DFT results

Q: What does rSCAN give for Ru<sub>5</sub>NiGe<sub>3</sub>Si<sub>3</sub> (space group No. 44) (+1.6% uniaxial deformation along [010])?
A: The calculated bandgap is 0.00 eV.